Computed values

Compound & System & Theory & Remark & Result \\
\hline
rutile SnO$_2$ & Ti interstitial defect & r2SCAN with HSE06 band edges & a lower state may be missing; less sure for a partly filled d or f shell; an unsure finite-size correction; the host's gap may be too narrow & (+4/+3) CTL above the VBM 2.11 eV; (+4/+3) CTL below the CBM 0.74 eV \\
the reaction Mo(C6H6)(CO)3(g) + 6 O2(g) → Mo(s) + 6 CO2(g) + 3 CO(g) + 3 H2(g) & - & rev-vdW-DF2 & this method missed its lab check, putting depositions too far uphill & electronic energy change of the reaction, ΔE -21.24 eV; Gibbs reaction energy at 200 °C, all gases at 1 bar each -24.80 eV; Gibbs reaction energy at 300 °C, all gases at 1 bar each -25.43 eV; Gibbs reaction energy at 400 °C, all gases at 1 bar each -26.07 eV \\
single O$_2$ molecule on pristine free-standing 2D SiO$_2$ (hexagonal bilayer) & - & transition-state theory on rev-vdW-DF2 on r2SCAN+rVV10 geometries & not checked against measurements; rough, by a factor of ten or more; no tunnelling & log10 k (through-sheet barrier-crossing rate k in s⁻¹ per opening, from gas at 1 bar, 25 °C) -3.4; log10 k (through-sheet barrier-crossing rate k in s⁻¹ per opening, from gas at 1 bar, 400 °C) 1.3 \\
clean (10$\bar{1}$0) surface of AlN & Si atom (bonded to 2 H and 2 Cl) of intact adsorbed SiH2Cl2, coverage 1.08 per nm² & r2SCAN+rVV10 & at best metastable, as a reacted form is lower & smallest bond length d(Si–H) 1.46 Å; largest bonded Si–H distance 1.47 Å; interatomic distance between bonded Si and Cl atoms 2.08 Å; z coordinate relative to the highest non-hydrogen atom of the slab without adsorbate 2.9 Å \\